Computed values

r2SCAN+rVV10 predicts that one HF molecule in hydrogenated amorphous silicon, with 10% H (modelled as H12Si108) (at one cell's lowest site, centred 2.64 Å from the nearest atom of the undisturbed glass, closest contact H to Si 2.40 Å, at rest) (remark: a learned potential made the glass; for the intact gas, which may also react with the glass) has a highest harmonic normal-mode frequency of the gas species with the glass network fixed of 3410 cm⁻¹, a guest harm. vib. freq. (2nd highest, glass fixed) of 510 cm⁻¹, a 3rd highest harmonic frequency of the guest (host atoms fixed) of 480 cm⁻¹, a 4th highest harmonic frequency of the guest (host atoms fixed) of 120 cm⁻¹, a 5th highest harmonic frequency of the guest (host atoms fixed) of 90 cm⁻¹ and a 6th highest harmonic frequency of the guest (host atoms fixed) of 90 cm⁻¹. RPBE//rev-vdW-DF2 gives the reaction Al(CH₃)₂* + ScCl₃* → Al(CH₃)₂Cl* + ScCl₂* on the Al/Sc-terminated Al₃Sc(111) surface (remark: this method puts whole depositions too far uphill) an energy change of the surface reaction, each species adsorbed on its own of 0.75 eV. r2SCAN+rVV10 gives the reaction Hf(NO3)4 → HfN4O12* (with its ring open) at a full inhibitor layer of (dimethylamino)trimethylsilane (bound by SiMe3(NMe2) → SiC5H14N* + ½ H2; 1.9 per nm²) on clean Ru(0001) (1.57 nm² surface unit cell) (remark: not checked against measurements; other bonds change too; the inhibitors move aside, over an unknown barrier) a reaction energy with the products still adsorbed, referenced to the separated reactants of -5.29 eV. r2SCAN on r2SCAN+rVV10 geometries predicts that one CO2 molecule in glassy SiO₂ (diffusion bottleneck of a single cell, in an Si7O7 ring, centered 2.06 Å from the closest atom of the guest-free glass, closest contact d(C–O) = 2.55 Å) (remark: not checked against measurements; a learned potential made the glass) has an activation energy of permeability (peak of the lowest-barrier path across the glass, gas-phase reference) of 0.93 eV and an overall diffusion barrier along the optimal minimum-energy path (MEP) through the glass, referenced to the lowest-energy site of 1.10 eV. B2GP-PLYP-D3(BJ)//ωB97X-D3(BJ) predicts that the gas-phase ion-pair formation e⁻ + N2H → NH⁻ + N⁺ + e⁻ (parent molecule: diazenyl radical) (remark: not checked against measurements; the neutral has a lower form) has a reaction threshold energy from thermochemistry at 0 K of 20.12 eV. detailed balance with unit sticking on r2SCAN+rVV10//rev-vdW-DF2 predicts that Al(C₂H₅)Cl₂ adsorbed on the Al/Ir-terminated IrAl(110) surface (remark: the same calculation in rev-vdW-DF2 missed its lab check on binding energies) has a log10 of the rate constant for desorption in s⁻¹ at 200 °C of -5.5, a log10 of the rate constant for desorption in s⁻¹ at 300 °C of -1.5 and a log10 of the rate constant for desorption in s⁻¹ at 400 °C of 1.3. r2SCAN+rVV10 gives hydroxylated m-ZrO₂ (1̄11) surface, bridging OH density 4.5 nm⁻², following replacement of 1.5 OH nm⁻² by F (surface unit cell of 1.33 nm²) a number of cleaved back bonds in the supercell of 0.0. r²SCAN gives SiGe (F-43m) with Ga replacing 3.7% of the Ge atoms (8.7×10²⁰ cm⁻³) (ordered alloy, periodically repeated neutral dopants, lattice constants fixed at the undoped r2SCAN values, no SOC) (remark: not checked against measurements) an EV − EF (undoped host with the same number of holes in jellium) of 0.328 eV.